First-principles data

## tetragonal Ag2 Co2 F7 (I41/amd, no. 141)
r2SCAN+U results
elastic stiffness constant C11: 139 GPa
elastic stiffness constant C12: 69.7 GPa
elastic stiffness constant C13: 75.0 GPa
elastic stiffness constant C33: 124 GPa
elastic stiffness constant C44: 35.8 GPa
elastic stiffness constant C66: 23.3 GPa

## orthorhombic Cs2 Cu2 Nb1 Te4 (C222, no. 21)
HSE06 results
calculated minimum direct band gap: 0.58 eV

## orthorhombic Cu1 Sr2 Zn3 (Fmmm, no. 69)
r2SCAN results
interband contribution to ε2 at 3 eV: 4.2
interband contribution to ε2 at 5 eV: 2.7

## La2HgC2 (C2/c)
r2SCAN results
PDOS(EF) of lanthanum 5d orbitals per eV per atom of La: 0.46
PDOS(EF) of lanthanum 4f orbitals per eV per atom of La: 0.071
PDOS(EF) of mercury 5d orbitals per eV per atom of Hg: 0.010
PDOS(EF) of carbon 2p orbitals per eV per atom of C: 0.16